According to DFT-PBEsol, a kink in the A step (close-packed, with a square microfacet) on the (111) surface of Pt [Fm-3m] (unreconstructed, from the vicinal (9 7 13) surface with kinks 6.9 Å apart and terraces 9.3 Å wide) has a reduction in kink energy due to relaxation of 114 meV and an additional missing neighbours per kink compared with the unkinked step (within 3.32 Å) of 1. At the DFT-PBEsol level, a single B-step kink (close-packed step, triangular microfacet) on (111) of cubic Ir [Fm$\bar{3}$m, no. 225] (using the kinked (17 19 9) surface without reconstruction, kink separation 12.2 Å, terraces of width 7.8 Å) shows a reduction in kink energy due to relaxation of 78 meV and an additional missing neighbours per kink compared with the unkinked step (within 3.25 Å) of 1. At the DFT-PBEsol level, a kink in the step along [010] on the (100) surface of TiN [Fm-3m] (unreconstructed, from the vicinal (13 -1 3) surface with kinks 6.3 Å apart and terraces 9.1 Å wide, the sort of kink that has 0.5 fewer N atoms than the crystal and its terraces would have) shows a reduction in kink energy due to relaxation of 69 meV and an additional missing neighbours per kink compared with the unkinked step (within 2.53 Å) of 1.